Simulation summary

In$_{2}$Cu$_{2}$PtPdZr$_{2}$ [P$\bar{4}$m2], superlattice with 1/1 periodicity
functional: AM05
density of states within about 0.4 eV of the Fermi level: 0.436 states/eV per atom

Al$_{3}$SbTe$_{2}$ [I4/mmm]
functional: SCAN
remark: doubtful: it includes the strain energy of another functional's geometry
formation energy: -0.15 eV per atom

IrBaS$_{2}$ [Cmcm]
functional: LDA
volume: 23.2 Å³ per atom

Ga$_{2}$ZnMgTi$_{2}$ [P$\bar{3}$m1], superlattice with 2/2 periodicity
functional: r2SCAN+D3(BJ)-ATM
volume: 15.8 Å³ per atom

Sr2AlInBi4 [Pmma], 2 + 2 superlattice
functional: r²SCAN
mean distance from Al to its 12 nearest neighbours: 3.456 Å

Ag3Au3Sn2 [Pmm2], 1 + 1 superlattice
functional: WC
volume: 18.5 Å³ per atom

MgCdY6Al4 [P4/mmm], 1 + 1 superlattice
functional: r²SCAN
formation energy: -0.41 eV per atom

Au$_{3}$Cu$_{3}$Pt$_{2}$ [P2/c], superlattice with 2/2 periodicity
functional: PET-OMAD-S (machine-learned potential)
bulk modulus: 183 GPa

CdZnAu$_{2}$Mg$_{4}$Ba$_{2}$ [P4mm], superlattice with 1/1 periodicity
functional: PBEsol
volume: 25.5 Å³ per atom

Pt$_{8}$CeLa [P4/mmm], superlattice with 1/1 periodicity
functional: HSE03
volume: 18.6 Å³ per atom

NiPtFe [P$\bar{6}$m2]
functional: EAM (force field)
volume: 11.7 Å³ per atom

Ag$_{4}$Y$_{2}$AlLa [P4/mmm], superlattice with 1/1 periodicity
functional: PBEsol
density of states within about 0.4 eV of the Fermi level: 0.737 states/eV per atom